Simulation summary

r2SCAN-D4//ωB97X-D3(BJ) predicts that the gas-phase dissociative electron attachment e⁻ + SiMe3(NMe2) → SiMe2(NMe2) + CH3⁻ (remark: not checked against measurements) has a thermochemical threshold energy at 0 K of 3.65 eV.
r2SCAN-D4//ωB97X-D3(BJ) gives the process e⁻ + Fe(C$_2$H$_4$)(CO)$_3$ → Fe(C$_2$H$_4$)(CO)$_2$⁻ + CO (DEA, gas phase) (remark: not checked against measurements; a ground state's spin is unsure) a thermochemical threshold energy at 0 K of -0.31 eV.
PBE0-D3(BJ)//ωB97X-D3(BJ) predicts that the gas-phase dissociative ionization e⁻ + WOCl4(OMe2) → WOCl3(OMe2)⁺ + Cl + 2 e⁻ (remark: not checked against measurements) has a thermochemical threshold energy at 0 K of 10.19 eV.
B2GP-PLYP-D3(BJ)//ωB97X-D3(BJ) predicts that the gas-phase dissociative ionization e⁻ + BMe(OH)2 → B(OH)2 + CH3⁺ + 2 e⁻ (remark: not checked against measurements) has a thermochemical threshold energy at 0 K of 14.18 eV.
CCSD(T)//ωB97X-D3(BJ) predicts that the gas-phase dissociative ionization e⁻ + MoMeCl → MoCl + CH3⁺ + 2 e⁻ (remark: not checked against measurements) has a thermochemical threshold energy at 0 K of 12.12 eV.
r2SCAN-D4//ωB97X-D3(BJ) predicts that the gas-phase dissociative ionization e⁻ + SiEtCl → SiEt + Cl⁺ + 2 e⁻ (remark: not checked against measurements) has a thermochemical threshold energy at 0 K of 17.54 eV.
r2SCAN-D4//ωB97X-D3(BJ) predicts that the gas-phase dissociative ionization e⁻ + HfF4(SMe2) → HfF4⁺ + Me2S + 2 e⁻ (remark: not checked against measurements) has a thermochemical threshold energy at 0 K of 14.50 eV.
r2SCAN-D4//ωB97X-D3(BJ) predicts that the gas-phase dissociative ionization e⁻ + ZnEt2(NH3) → ZnEt2 + NH3⁺ + 2 e⁻ (remark: not checked against measurements) has a thermochemical threshold energy at 0 K of 10.27 eV.
CCSD(T)//ωB97X-D3(BJ) predicts that the gas-phase EI fragmentation pathway (SiH$_3$)$_2$O + e⁻ → [SiH$_3$]⁺ + SiH$_3$O + 2e⁻ (remark: not checked against measurements) has a thermochemical threshold energy at 0 K of 13.63 eV.
CCSD(T)//ωB97X-D3(BJ) predicts that the gas-phase electron-impact dissociative ionization NiH$_2$ + e⁻ → H⁺ + NiH + 2e⁻ (remark: not checked against measurements; a ground state's spin is unsure) has a thermochemical threshold energy at 0 K of 15.52 eV.
PBE0-D3(BJ)//ωB97X-D3(BJ) gives the gas-phase dissociative ionization e⁻ + BMe3(AsH3) → BMe2(AsH3)⁺ + CH3 + 2 e⁻ (remark: not checked against measurements) a thermochemical threshold energy at 0 K of 9.19 eV.
CCSD(T)//ωB97X-D3(BJ) predicts that the gas-phase dissociative electron attachment e⁻ + BCl(OH)2 → BCl(OH)⁻ (as loosely held pieces) + OH (remark: not checked against measurements) has a thermochemical threshold energy at 0 K of 4.26 eV.
B2GP-PLYP-D3(BJ)//ωB97X-D3(BJ) gives the gas-phase dissociative ionization e⁻ + IrO2Cl → IrO2⁺ + Cl + 2 e⁻ (remark: not checked against measurements) a thermochemical threshold energy at 0 K of 13.75 eV.
B2GP-PLYP-D3(BJ)//ωB97X-D3(BJ) predicts that the gas-phase EI fragmentation pathway Rh(O$_2$CH)$_3$ + e⁻ → [Rh(O$_2$CH)$_2$]⁺ + O$_2$CH + 2e⁻ (remark: not checked against measurements; a ground state's spin is unsure) has a thermochemical threshold energy at 0 K of 12.34 eV.
B2GP-PLYP-D3(BJ)//ωB97X-D3(BJ) gives the gas-phase dissociative ionization e⁻ + TeCl(NHMe) → Te(NHMe)⁺ + Cl + 2 e⁻ (remark: not checked against measurements; a ground state's spin is unsure) a thermochemical threshold energy at 0 K of 10.41 eV.
PBE0-D3(BJ)//ωB97X-D3(BJ) predicts that the gas-phase dissociative ionization e⁻ + InHEt2 → InHEt⁺ + C2H5 + 2 e⁻ (remark: not checked against measurements) has a thermochemical threshold energy at 0 K of 8.45 eV.